Simulation summary

Calculations on Mg₂SnTa₂O₈ (C2/c) with r2SCAN yield a distance to the next valence band of 0.18 eV.
With r2SCAN, we obtain for Zn₄AsNBr₂ (I-4) a mean electron effective mass of 0.18 electron masses.
Calculations on Ce₃Th₂O₉ (Cm) with r2SCAN+U yield a states at the Fermi level per eV per atom of its element (Ce 5d) of 0.044, a states at the Fermi level per eV per atom of its element (Ce 4f) of 3.26, a states at the Fermi level per eV per atom of its element (Th 6d) of 0.013, a states at the Fermi level per eV per atom of its element (Th 5f) of 0.014 and a states at the Fermi level per eV per atom of its element (O 2p) of 0.022.
Calculations on CsPuCl₄ (P2₁/c) with r2SCAN+rVV10 shifted to the HSE06 gap yield an onset of direct absorption at 1 per μm of 3.49 eV, a calculated onset above band gap of 0.15 eV, an onset of direct absorption at 10 per μm of 6.05 eV, a direct absorption at 589 nm of 0.00 per μm and an efficiency of an ideal solar cell 0.5 μm thick by direct absorption of 1.3 %.
Calculations on TaRh₅In₄ (P4/mmm) with r2SCAN (remark: metallic, and in good metals electrons carry most of the heat) yield a bulk over shear modulus of 2.80, a longitudinal sound speed of 4.59 km/s, a transverse sound speed of 2.26 km/s, a mean sound speed of 2.53 km/s, a Debye temperature of 297 K and a minimum lattice thermal conductivity of 0.79 W/(m K).
Calculations on PaIO6 (R-3) with r2SCAN yield a volume of 15.2 Å³ per atom.
With r2SCAN, we obtain for CaY₂Pd₃Al₃ (Amm2) a calculated band gap of 0.00 eV.
Calculations on Hf2AuGa2 (P4/mbm) with r2SCAN yield a states at the Fermi level of 0.25 per eV per atom.
Calculations on In2MoTeO8 (Cmmm) with r2SCAN yield an elastic constant (C44) of 60.9 GPa, an elastic constant (C55) of 110 GPa and an elastic constant (C66) of 29.9 GPa.
With r2SCAN, we obtain for BaYCuSi₃ (Fmmm) a field gradient Vzz (Ba) of 6.10 ×10²¹ V/m², a field gradient's asymmetry (Ba) of 0.16, a quadrupole coupling size (Ba) of 34.8 MHz, a highest NQR line (Ba) of 17.5 MHz, a field gradient Vzz (Y) of -2.05 ×10²¹ V/m² and a field gradient's asymmetry (Y) of 0.22.
With r2SCAN+U, we obtain for Tutton salt K₂Ni(SeO₄)₂·6H₂O a calculated least direct gap of 4.41 eV.
Calculations on LaAu₅Al₂ (Immm) with r2SCAN yield a calculated band gap of 0.00 eV.
Calculations on AgVTeO₆ (P-31c) with r2SCAN yield a mean Bader charge (Ag) of 0.88 e, a mean Bader charge (V) of 2.34 e, a mean Bader charge (Te) of 3.40 e and a mean Bader charge (O) of -1.10 e.
Calculations on Ag3Au (Pmmn) with r2SCAN yield a calculated band gap with spin-orbit coupling of 0.00 eV.
Calculations on AuTaTe₅ (Cmcm) with r2SCAN+rVV10 yield a field gradient Vzz (Ta) of -11.9 ×10²¹ V/m², a field gradient's asymmetry (Ta) of 0.27, a quadrupole coupling size (Ta) of 912 MHz and a highest NQR line (Ta) of 194 MHz.
With r2SCAN+rVV10, we obtain for La₄RuN (C2/m) a plasma frequency of 2.30 eV, a rms Fermi velocity of 3.04 ×10⁵ m/s, a resistivity times mean free path of 30.1 ×10⁻¹⁶ Ω m², a lowest plasma frequency of 2.05 eV, a highest plasma frequency of 2.44 eV and a resistivity times mean free path along best axis of 27.3 ×10⁻¹⁶ Ω m².